Simulation summary

When NbPd$_2$ (space group Immm, No. 71) is calculated with GGA-PBEsol, the volume is 15.3 Å³/atom.

We ran HSE06+D3 on krypton (Kr) (space group Im$\bar{3}$m, No. 229) (at a pressure of 1 GPa) and found that its volume is 42.7 Å³/atom.

When Fe$_6$Pt$_5$Ni (space group Immm, No. 71) (-1% equibiaxial strain in (100)) is calculated with GGA-PBEsol, the lattice constant a is 3.788 Å, the lattice constant b is 7.343 Å, the lattice constant c is 11.13 Å, the density is 14.69 g/cm³, the mean distance to the nearest neighbour is 2.568 Å and the shortest distance from Pt to its first shell of neighbours is 2.542 Å.

We ran r²SCAN+D3(BJ)-ATM on C$_5$H$_6$N$_2$O$_4$ (space group P$\bar{1}$, No. 2) (at a pressure of 6 GPa) and found that its calculated band gap is 3.44 eV.

We ran MACE-MPA-0 (machine-learned potential) on Hf$_2$ZrFe$_4$Ge$_4$ (space group Immm, No. 71) and found that its volume is 15.1 Å³/atom.

We ran LDA on Zn$_3$Se$_2$Te (space group P3m1, No. 156) and found that its hole mass (harmonic mean over directions) is 0.216 m_e.

We ran r²SCAN on CaCoNi$_2$Ga$_4$ (space group R$\bar{3}$m, No. 166) (-0.75% equibiaxial strain in (10$\bar{1}$0)) and found that its energy relative to the unstrained cell is 0.985 meV/atom and its mean in-plane stress, positive in tension is -1.047 GPa.

We ran GGA-PBEsol on Co3Ag6Sn2Bi (space group P3m1) and found that its volume is 17.0 Å³/atom.

When MgIrF$_6$ (space group R$\bar{3}$, No. 148) is calculated with GGA-PBEsol, the elastic constant C13 is 23.50 GPa, the elastic constant C33 is 74.60 GPa, the elastic constant C44 is 39.83 GPa, the largest spin moment on one atom is 0.548 μB, the Poisson's ratio (Hill average) is 0.116 and the longitudinal speed of sound in a polycrystal is 3.277 km/s.

We ran PET-OMat-S (machine-learned potential) on AgZnAs (space group P6$_3$mc, No. 186) and found that its lowest optical phonon at the zone centre (negative if imaginary) is 32.18 cm⁻¹.

When Hf$_3$O (space group P$\bar{3}$1c, No. 163) is calculated with GGA-PBEsol, the volume is 16.6 Å³/atom.

We ran r²SCAN on Hf$_2$ZrSiS$_8$ (space group P$\bar{4}$2m, No. 111) and found that its energy of formation is -1.35 eV/atom.

We ran r²SCAN on TiRh2Al (space group Fm-3m) (on the lattice of TiCo2Al) and found that its mean distance to the nearest neighbour is 2.511 Å and its mean distance from the Rh site to its 8 nearest neighbours is 2.511 Å.

We ran TPSS on HfSeTe (space group I2$_1$2$_1$2$_1$, No. 24) (remark: doubtful: it includes the strain energy of another functional's geometry) and found that its energy of formation is -0.72 eV/atom.

When Cr$_2$Hf$_2$C$_3$ (space group R3m, No. 160) (+2% equibiaxial strain in (10$\bar{1}$0)) is calculated with AM05, the calculated band gap is 0.00 eV.

We ran r²SCAN on TiSiGe (space group Amm2) and found that its longest distance from Ge to its first shell of neighbours is 3.253 Å.

When Ca$_3$PSb (space group Pmmn, No. 59) (lattice parameters set to Sr$_3$PSb values) is calculated with r²SCAN, the calculated band gap is 1.23 eV.

We ran LDA on BiPOS2 (space group P4/nmm) (at 2 GPa) and found that its calculated band gap is 0.00 eV.

When Ti4IrZn3 (space group Pmmm) is calculated with GGA-PBEsol, the volume is 14.7 Å³/atom.

When AgPbBi$_2$Te$_4$ (space group P2/m, No. 10) (at a pressure of 2 GPa) is calculated with optB88-vdW, the density of states within about 0.2 eV of the Fermi level is 0.427 states/eV per atom.

We ran HSE12s on Li3AuS2 (space group R32) and found that its mean electron mass is 0.63 m_e.

When IrNi$_5$ (space group P$\bar{6}$2m, No. 189) (-1.5% equibiaxial strain in (0001)) is calculated with LDA, the density of states within about 0.2 eV of the Fermi level is 1.699 states/eV per atom, the spin polarisation near the Fermi level is -33.33 %, the largest spin moment on one atom is 0.634 μB, the magnetocrystalline anisotropy (positive for an easy axis) is 0.383 meV/atom, the magnetocrystalline anisotropy per volume (positive for an easy axis) is 5.801 MJ/m³ and the orbital moment of the most magnetic element is 0.050 μB.

We ran GGA-PBEsol on Ta$_5$Fe (space group P4/mmm, No. 123) and found that its transverse speed of sound in a polycrystal is 2.065 km/s and its elastic Debye temperature is 272.3 K.

We ran r²SCAN on Ag$_2$CdSiSTe$_3$ (space group Cm, No. 8) (Cm-type order, 50% pairs of dissimilar atoms) and found that its hole mass (harmonic mean over directions) is 0.381 m_e and its energy relative to the Cm order with 67% unlike pairs is -1.564 meV/atom.

We ran TPSS on HfZrMoSe$_6$ (space group R3, No. 146) and found that its net moment is 0.22 μB/atom.

We ran rMS-RPBEl on Nb$_3$Ir (space group Pm$\bar{3}$n, No. 223) (ε$_{biax}$ = +2.4% in the (111) plane, all other strains zero) and found that its density of states within about 0.2 eV of the Fermi level is 0.640 states/eV per atom, its energy relative to the unstrained cell is 28.11 meV/atom and its mean in-plane stress, positive in tension is 11.05 GPa.

When MnAu5 (space group Pmmn) (+2.4% biaxial strain in the (100) plane) is calculated with BEEF-vdW, the density of states within about 0.4 eV of the Fermi level is 0.387 states/eV per atom, the spin polarisation near the Fermi level is -27.54 % and the largest spin moment on one atom is 4.018 μB.

We ran HSE on Cd3ZnS4 (space group C2/m) and found that its calculated band gap is 1.07 eV.

When NbW$_6$Al (space group P4/mmm, No. 123) is calculated with CHGNet 0.3.0 (machine-learned potential), the volume is 16.2 Å³/atom.

We ran MACE-MPA-0 (machine-learned potential) on Ni$_2$CoAl$_3$ (space group P3m1, No. 156) (remark: without LO-TO splitting) and found that its top optical phonon is 340 cm-1.

When CoIn$_4$Ni$_8$ (space group C2/m, No. 12) (lattice parameters set to CoPd$_4$Ni$_8$ values) is calculated with GGA-PBEsol, the mean distance to the nearest neighbour is 2.488 Å and the mean distance from the In site to its 12 nearest neighbours is 2.572 Å.

We ran r²SCAN+D3(BJ) on C$_5$H$_9$NO$_3$S (space group P1, No. 1) (at a pressure of 4.5 GPa) and found that its lowest optical phonon at the zone centre (negative if imaginary) is 104.6 cm⁻¹.